formula	symmetry	theory	magnetic moment [μB/atom]
Ru$_{2}$CoAl$_{2}$	I4/mmm, tetragonal	r²SCAN	0.63
FeCoNi$_{2}$Pt$_{4}$	I4/mmm, tetragonal	GGA-PBEsol	0.99